Y6SnP2Te3 (No. 12)
functional: r2SCAN+rVV10
Y 4d orbital occupancy per atom: 2.1
Sn 5s orbital occupancy per atom: 1.3
normalized first moment of the occupied Sn 5s projected density of states about EF: -7.49 eV
Sn 5p orbital occupancy per atom: 3.2
normalized first moment of the occupied Sn 5p projected density of states about EF: -1.75 eV
P 3p orbital occupancy per atom: 4.0

Hf2Fe5GeB2 (No. 127)
functional: r2SCAN
size of the Ge NMR quadrupolar coupling CQ: 21.4 MHz
highest nuclear quadrupole resonance frequency of germanium: 3.36 MHz
boron electric field gradient (Vzz): -0.24 ×10²¹ V/m²
(Vxx − Vyy)/Vzz at the B site: 0.24
size of the B NMR quadrupolar coupling CQ: 0.238 MHz
highest nuclear quadrupole resonance frequency of boron: 0.120 MHz